Calculated properties

According to r2SCAN meta-GGA, SrSeS (Cmmm) (1 + 1 superlattice) has an average Se nearest-neighbor distance of 2.433 Å.